Calculations on RbKSb2S4 (C2) with r2SCAN+SOC yield an E_form of -0.88 eV/atom.